Simulation summary

1. In2Cu2Te3S (space group No. 5): r2SCAN+rVV10 shifted to the HSE06 gap static index of refraction (electronic only) 3.15, electronic part of the relative permittivity (ε_el) 9.93, refractive index at 589 nm 3.86, Δn (long-wavelength limit) 0.132, birefringence at a wavelength of 589 nm 0.170, absorption threshold for vertical transitions at α = 1 μm⁻¹ 1.03 eV
2. Rb2KNaCl4 (space group Imma): r2SCAN+rVV10 shifted to the HSE06 gap static index of refraction (electronic only) 1.56, electronic part of the relative permittivity (ε_el) 2.43, refractive index at 589 nm 1.58, Δn (long-wavelength limit) 0.001, birefringence at a wavelength of 589 nm 0.002, Abbe number V_d 50
3. C11H13N5NiOS4 (space group No. 4): r2SCAN+rVV10 shifted to the HSE06 gap static index of refraction (electronic only) 2.09, electronic part of the relative permittivity (ε_el) 4.37, refractive index at 589 nm 2.79, Δn (long-wavelength limit) 0.703, birefringence at a wavelength of 589 nm 1.487, absorption threshold for vertical transitions at α = 1 μm⁻¹ 2.19 eV
4. Nb3Sb2Te5 (space group No. 217): r2SCAN shifted to the HSE06 gap static index of refraction (electronic only) 4.42, electronic part of the relative permittivity (ε_el) 19.5, refractive index at 589 nm 5.85, absorption threshold for vertical transitions at α = 1 μm⁻¹ 1.50 eV, calculated onset–gap separation (E_onset − E_gap) 0.25 eV, absorption threshold for vertical transitions at α = 10 μm⁻¹ 1.66 eV